* RuTiPb2O6 [I4/m, tetragonal]: r2SCAN meta-GGA formation enthalpy -1.8 eV per atom
* InSc2N3 [P-3m1, trigonal], biaxial ε_∥ = -2.4%, (0001) plane: HSE03 theoretical minimum direct band gap 2.962 eV
* CdZn4S5 [I-4m2], +1% biaxial strain in the (110) plane: Stillinger-Weber (force field) V/N 21 Å³ per atom
* AlBNP [P-6m2, hexagonal], biaxial ε_∥ = -2.4%, (0001) plane: PBE+D3(BJ) ε_⊥ (normal to the (0001) plane) 0.535 %
* InHf5N6 [C2/m, monoclinic]: MACE-MPA-0 (machine-learned potential) bulk modulus B_0 250 GPa
* A15 trivanadium silicide [Pm-3n, cubic], at 8 GPa: DFT (PBEsol) lowest optical phonon frequency at Γ (imaginary shown as negative) 107.2 1/cm
* AlIn3N3Sb [Pmm2, orthorhombic]: DFT (PBEsol) V/N 18 Å³ per atom
* VTiP2 [Imm2, orthorhombic], biaxial ε_∥ = +0.8%, (010) plane: r2SCAN meta-GGA V/N 15 Å³ per atom